Calculated properties

the gas-phase dissociative electron attachment e⁻ + PMe3 → PMe2 + CH3⁻ was studied in ωB97M-V//ωB97X-D3(BJ) (remark: not checked against measurements), where its thermodynamic threshold (T = 0 K) equals 3.10 eV.
the gas-phase dissociative electron attachment e⁻ + CMe → C + CH3⁻ was studied in ωB97M-V//ωB97X-D3(BJ) (remark: not checked against measurements), where its thermodynamic threshold (T = 0 K) equals 3.74 eV.
the gas-phase dissociative electron attachment e⁻ + CoF(CO)2 → Co(CO)2 + F⁻ was studied in PBE0-D3(BJ)//ωB97X-D3(BJ) (remark: not checked against measurements; the double hybrid and the other functionals disagree), where its thermodynamic threshold (T = 0 K) equals 1.37 eV.
Within ωB97M-V//ωB97X-D3(BJ), the gas-phase ion-pair formation e⁻ + YCl2(NHMe) → YCl2⁻ + NHMe⁺ (rearranged) + e⁻ (remark: not checked against measurements) is found to have a thermodynamic threshold (T = 0 K) of 8.39 eV.
Within PBE0-D3(BJ)//ωB97X-D3(BJ), the dipolar dissociation (DD) channel e⁻ + TaF(NH$_{2}$) → [NH$_{2}$]⁻ + [TaF]⁺ + e⁻ (gas phase) (remark: not checked against measurements; a ground state's spin is unsure) is found to have a thermodynamic threshold (T = 0 K) of 11.45 eV.
Within B2GP-PLYP-D3(BJ)//ωB97X-D3(BJ), the gas-phase dissociative ionization e⁻ + SnCl2(NHMe2) → SnCl(NHMe2) + Cl⁺ + 2 e⁻ (remark: not checked against measurements) is found to have a thermodynamic threshold (T = 0 K) of 17.04 eV.
the gas-phase electron-impact dissociative ionization ReO$_{3}$(NH$_{2}$) + e⁻ → O⁺ + ReO$_{2}$(NH$_{2}$) + 2e⁻ was studied in B2GP-PLYP-D3(BJ)//ωB97X-D3(BJ) (remark: not checked against measurements), where its thermodynamic threshold (T = 0 K) equals 19.67 eV.
Within CCSD(T)//ωB97X-D3(BJ), the gas-phase dissociative electron attachment e⁻ + SiCpF2 → SiCpF⁻ (rearranged) + F (remark: not checked against measurements) is found to have a thermodynamic threshold (T = 0 K) of 4.25 eV.
the gas-phase dissociative electron attachment e⁻ + NMe2 → NMe + CH3⁻ (parent molecule: dimethylaminyl radical) was studied in PBE0-D3(BJ)//ωB97X-D3(BJ) (remark: not checked against measurements), where its thermodynamic threshold (T = 0 K) equals 3.12 eV.
the gas-phase dissociative electron attachment e⁻ + SiH2Ph → SiH2⁻ + Ph was studied in CCSD(T)//ωB97X-D3(BJ) (remark: not checked against measurements), where its thermodynamic threshold (T = 0 K) equals 2.18 eV.
Within PBE0-D3(BJ)//ωB97X-D3(BJ), the loss of Br⁻ from GaClBr on gas-phase electron attachment to leave neutral GaCl (remark: not checked against measurements) is found to have a thermodynamic threshold (T = 0 K) of -1.65 eV.
the gas-phase dissociative ionization e⁻ + n-C4H10 → nBu + H⁺ + 2 e⁻ (parent molecule: butane) was studied in r2SCAN-D4//ωB97X-D3(BJ), where its thermodynamic threshold (T = 0 K) equals 17.66 eV.
the gas-phase dissociative electron attachment e⁻ + InH2(NHMe) → InH(NHMe)⁻ + H was studied in CCSD(T)//ωB97X-D3(BJ) (remark: not checked against measurements), where its thermodynamic threshold (T = 0 K) equals 1.46 eV.
Within ωB97M-V//ωB97X-D3(BJ), the gas-phase dissociative ionization e⁻ + Ru(acac)(CO) → Ru(CO) + acac⁺ (rearranged) + 2 e⁻ (acac: acetylacetonato) (remark: not checked against measurements) is found to have a thermodynamic threshold (T = 0 K) of 12.09 eV.
Within CCSD(T)//ωB97X-D3(BJ), the gas-phase dissociative electron attachment e⁻ + Si(allyl)Cl3 → Si(allyl)Cl2 + Cl⁻ (remark: not checked against measurements) is found to have a thermodynamic threshold (T = 0 K) of 1.26 eV.
Within PBE0-D3(BJ)//ωB97X-D3(BJ), the gas-phase electron-impact dissociative ionization SiHBr + e⁻ → Br⁺ + SiH + 2e⁻ (remark: not checked against measurements) is found to have a thermodynamic threshold (T = 0 K) of 15.50 eV.
the gas-phase dissociative electron attachment e⁻ + TaMeCl3 → TaMeCl2 + Cl⁻ was studied in ωB97M-V//ωB97X-D3(BJ) (remark: not checked against measurements; a ground state's spin is unsure), where its thermodynamic threshold (T = 0 K) equals 1.06 eV.
the electron-induced ion-pair dissociation of gaseous InH$_{3}$(AsH$_{3}$) into AsH$_{3}$⁺ and InH$_{3}$⁻ was studied in B2GP-PLYP-D3(BJ)//ωB97X-D3(BJ) (remark: not checked against measurements), where its thermodynamic threshold (T = 0 K) equals 9.56 eV.
Within PBE0-D3(BJ)//ωB97X-D3(BJ), dissociative ionization of gas-phase CH$_{2}$=NH by electron impact to give H⁺ + HCNH + 2e⁻ (parent molecule: methanimine) is found to have a thermodynamic threshold (T = 0 K) of 17.56 eV.
Within PBE0-D3(BJ)//ωB97X-D3(BJ), the gas-phase dissociative ionization e⁻ + SnS → Sn + S⁺ + 2 e⁻ (remark: not checked against measurements; an atom's spin-orbit lowering may be too small) is found to have a thermodynamic threshold (T = 0 K) of 15.20 eV.
Within B2GP-PLYP-D3(BJ)//ωB97X-D3(BJ), the gas-phase dissociative ionization e⁻ + NbF5(OH2) → NbF4(OH2)⁺ + F + 2 e⁻ (remark: not checked against measurements) is found to have a thermodynamic threshold (T = 0 K) of 12.66 eV.
Within B2GP-PLYP-D3(BJ)//ωB97X-D3(BJ), the gas-phase ion-pair formation e⁻ + HfCp2(OMe)2 → HfCp(OMe)2⁺ + Cp⁻ + e⁻ (remark: not checked against measurements) is found to have a thermodynamic threshold (T = 0 K) of 7.55 eV.
Within PBE0-D3(BJ)//ωB97X-D3(BJ), the gas-phase dissociative electron attachment e⁻ + Si(NMe2)2(OiPr) → Si(NMe2)(OiPr) + NMe2⁻ (remark: not checked against measurements) is found to have a thermodynamic threshold (T = 0 K) of 1.51 eV.
MoCl$_{4}$⁻ formation by electron attachment to gas-phase MoOCl$_{4}$ with loss of a neutral oxygen atom was studied in CCSD(T)//ωB97X-D3(BJ) (remark: not checked against measurements; a large triples correction), where its thermodynamic threshold (T = 0 K) equals 2.00 eV.